Calculated properties

compound, case, functional, remark, quadrupole coupling C_Q of ⁶⁷Zn [MHz], field-gradient asymmetry η
amorphous InGaZnO₄, "Zn atom (bonded to 5 O; 2.47 Å from the defect) at interstitial H (charge -1; as a hydroxyl; nearest metals Zn at 2.4 Å, Zn at 2.4 Å, Zn at 2.5 Å, In at 2.7 Å and Ga at 2.8 Å)", r²SCAN, "such values missed their lab check; a learned potential made the glass; metals trap two of the electrons, and in HSE06 such forms are almost never as stable as charge +1; includes a lasting rearrangement of the glass", 22.3, 0.34